Computed values

DD-r2SCAN run on rock salt MgO, substitutional N on the O site, net spin 1 μB at charge +2 and 2 μB at charge +1 (remark: one charge is never the lowest (negative U); such values missed their lab check) finished: vertical emission energy if radiative (electron capture at charge +2) = 1.52 eV, vertical photoionization energy (hole release from charge +2) = 7.10 eV
DD-r2SCAN run on 4H-SiC, substitutional Mg on the Si site paired with the C self-interstitial, on the quasi-cubic site of Si, net spin 0 μB at charge 0 and 1 μB at charge -1 (remark: such values missed their lab check) finished: vertical emission energy if radiative (electron capture at charge 0) = 0.81 eV, vertical photoionization energy (electron release from charge -1) = 2.28 eV, vertical emission energy if radiative (hole capture at charge -1) = 1.23 eV, vertical photoionization energy (hole release from charge 0) = 2.69 eV
HISS run on monoclinic ZrO2, substitutional N on the O site, on the O site with 3 Zr neighbours at a mean 2.09 Å, net spin 1 μB at charge +4 and 0 μB at charge +3, in a metastable form at charge +4 (remark: it has rearranged away from the named sites; one charge is never the lowest (negative U); the spin is unsure; such values missed their lab check) finished: vertical emission energy if radiative (electron capture at charge +4) = 2.74 eV, vertical photoionization energy (electron release from charge +3) = 5.63 eV
r2SCAN meta-GGA run on HfZrO4 in Pc, C on O's site, on the O site with 2 Hf + 2 Zr neighbours at a mean 2.19 Å, net spin 1 μB at charge -1 and 0 μB at charge -2 (remark: one charge is never the lowest (negative U); the host also self-traps holes; such energies were too low in their lab check) finished: vertical emission energy if radiative (hole capture at charge -2) = 1.28 eV, vertical photoionization energy (hole release from charge -1) = 3.19 eV
HISS run on wurtzite AlN in P63mc, Be on Al's site next to a vacancy of N, net spin 1 μB at charge +1 and 0 μB at charge 0 (remark: such values missed their lab check) finished: vertical emission energy if radiative (electron capture at charge +1) = 3.03 eV, vertical photoionization energy (electron release from charge 0) = 5.52 eV, vertical emission energy if radiative (hole capture at charge 0) = 1.10 eV, vertical photoionization energy (hole release from charge +1) = 3.59 eV
DD-r2SCAN run on alpha-Al2O3 in R-3c, substitutional Tc on the Al site, net spin 1 μB at charge +3 and 2 μB at charge +2 (remark: such values missed their lab check) finished: vertical emission energy if radiative (electron capture at charge +3) = 8.05 eV, vertical photoionization energy (hole release from charge +3) = 2.09 eV
HSE06 hybrid DFT run on α-quartz SiO2 in P3221, Mg on Si's site next to interstitial Li, net spin 1 μB at charge 0 and 0 μB at charge -1 (remark: such energies were too low in their lab check) finished: vertical emission energy if radiative (electron capture at charge 0) = 4.33 eV, vertical photoionization energy (electron release from charge -1) = 6.80 eV, vertical emission energy if radiative (hole capture at charge -1) = 1.02 eV, vertical photoionization energy (hole release from charge 0) = 3.49 eV
HSE06 hybrid DFT run on zinc blende GaAs in F-43m, Ga-on-As antisite paired with an As-site vacancy, net spin 0 μB at charge +1 and 1 μB at charge 0, in a metastable form at charge 0 (remark: such energies were too low in their lab check) finished: vertical emission energy if radiative (electron capture at charge +1) = 0.14 eV, vertical photoionization energy (electron release from charge 0) = 1.19 eV, vertical emission energy if radiative (hole capture at charge 0) = 0.16 eV, vertical photoionization energy (hole release from charge +1) = 1.21 eV